Computed values

a Ni2SSe(11-20) slab (P-6m2) (5.4 Å film) was studied in PBE, where its mean distance to the nearest neighbour equals 2.285 Å, its distance between the film's outermost nuclei equals 3.719 Å and its shortest distance between two atoms equals 2.249 Å. Within MS2, O substituting for N (site 2 of 4) in Si2GeN4 (P21/m) (1 in 16) (remark: doubtful: it includes the strain energy of another functional's geometry) is found to have a substitution energy of 0.81 eV. In the lab, HfC (phase not stated) shows a mean surface energy of 2.13 J/m² (1723 K, multiphase equilibrium). Within r2SCAN, the (001) surface of rock-salt HfC (Fm-3m) (11.6 Å film) (remark: doubtful: it includes the strain energy of another functional's geometry) is found to have a surface energy of 1.88 J/m2. Zr_Ti in Al6TaTi (Cmmm) (1 in 4) was studied in PBEsol, where its density of states within about 0.4 eV of the Fermi level equals 0.304 states/eV per atom. Within PBE, PtPdS2 (Pmmm) is found to have a lattice constant a of 3.534 Å, a lattice constant b of 6.125 Å and a lattice constant c of 10.61 Å. a FeNi(100) slab (Pmmn) (3.8 Å film) was studied in r2SCAN, where its density of states within about 0.2 eV of the Fermi level equals 0.803 states/eV per atom, its spin polarisation near the Fermi level equals -62.42 % and its largest spin moment on one atom equals 3.118 μB. In substituting for Zn (site 3 of 3) in CdZnSSe (P3m1) (1 in 9) was studied in PBEsol (remark: doubtful: the moment doesn't fit the electron count, so bands are partly filled on this k-mesh), where its net spin moment of the cell equals 0.778 μB and its largest spin moment on one atom equals 0.194 μB. Within PBE, a wurtzite SiGe(10-10) slab (10.3 Å film, hydrogen-capped) is found to have a calculated smallest direct gap of 0.860 eV. SrFe2O3 (Cmmm) was studied in revPBE, where its density of states within about 0.2 eV of the Fermi level equals 0.740 states/eV per atom, its spin polarisation near the Fermi level equals -54.84 % and its largest spin moment on one atom equals 2.869 μB. Neutral Vac_In (site 2 of 2) in AlGaInN3 (P3m1) (36-atom cell) was studied in r²SCAN+D3(BJ), where its net spin moment of the cell equals 2.999 μB and its largest spin moment on one atom equals 0.291 μB. Bi2K (Fd-3m) was studied in LDA (remark: doubtful: the k-mesh, or the interpolation on it, may be too coarse), where its density of states within about 0.4 eV of the Fermi level equals 0.267 states/eV per atom. WGeSi (I4mm) was studied in PBEsol, where its lattice constant a equals 3.255 Å, its lattice constant c equals 8.009 Å, its density equals 11.14 g/cm³, its mean distance to the nearest neighbour equals 2.629 Å and its shortest distance between two atoms equals 2.627 Å. Hf_Nb in Nb2TaP3 (P-6m2) (1 in 8) was studied in PBE, where its substitution energy equals 0.00 eV. AlGa2In2P5 (Cm) was studied in PBEsol+D3(BJ), where its hole mass (harmonic mean over directions) equals 0.219 m_e. a SnO2(0001) slab (P3121) (10.4 Å film) was studied in PET-MAD-S 1.6 (machine-learned potential), where its surface energy equals 0.65 J/m2. Within PBEsol, Ag2Au3 (Immm) is found to have a formation energy of -0.04 eV/atom. Within PBEsol, a neutral Co vacancy (next to 8 Co) in Co2Al (P-3m1) (36-atom cell) is found to have a mean outward shift of the defect site's first shell of neighbours of 0.003 Å and a largest shift of a host atom of 0.021 Å. Ga_Mg in cadmium dolomite (CdMgC2O6) (1 in 4) was studied in r2SCAN, where its substitution energy equals 5.17 eV. Within PBE, an AlGaP2(010) slab (Pmc21) (20.2 Å film) is found to have a surface energy of 0.62 J/m2. Within GLLB-SC, HfGeSi4N8 (P1) (remark: doubtful) is found to have a hole mass (harmonic mean over directions) of 1.565 m_e. TiVNbHfO8 (Pmmm) was studied in PBEsol (remark: doubtful: the cell and its end members may not have kept one structure), where its energy of mixing from HfNb2TiO8 and HfV2TiO8 in the Pmmm structure equals -33.91 meV/atom. Within r2SCAN, a bct In(100) slab (15.4 Å film) is found to have a mean distance to the nearest neighbour of 3.228 Å, a distance between the film's outermost nuclei of 13.31 Å and a shortest distance between two atoms of 3.215 Å. Within r2SCAN, neutral Vac_Se in stannite-type SnCdCu2Se4 (32-atom cell, from the pure elements) (remark: doubtful: it includes the strain energy of another functional's geometry) is found to have a formation energy of 1.75 eV. CuSc3S3TeSe (P-6) was studied in MACE-MPA-0 (machine-learned potential), where its formation energy equals -1.11 eV/atom. GeSi2C2Sn (Cm) was studied in r²SCAN+rVV10 (remark: doubtful: it includes the strain energy of another functional's geometry), where its formation energy equals 0.28 eV/atom. A (001)-cut slab of TiSi (about 10 Å thick, with Al for the outermost Si) was studied in LDA (remark: doubtful), where its work function equals 4.41 eV. A two-dimensional structure of NbSe2Br2 (P-1) (2 layers) was studied in HSE06, where its electron affinity equals 3.89 eV. S_Sn in SiSn (Pmma) (1 in 16) was studied in PET-OMAD-S (machine-learned potential), where its substitution energy equals -0.74 eV. V3MoO8 (Cm) was studied in AM05+U, where its largest spin moment on one atom equals 1.572 μB. Within PBE+D3(BJ), a two-dimensional structure of 3R-WS2 (R3m) (2 layers) (remark: doubtful) is found to have an electron affinity of 3.91 eV. Within LDA, In_Zn in ZnBe3O3Se (Pm) (1 in 4) is found to have a calculated gap between filled and empty levels of 0.000 eV. GeBi2Se2Te2 (R3m) was studied in rev-vdW-DF2, where its formation energy equals -0.22 eV/atom.